Simulation summary

formula; symmetry; theory; shear strain at peak stress [%]; ideal shear strength on the (001) plane along the a axis [GPa]
Au4Ti5N4; R-3m; r²SCAN; 4; 1.9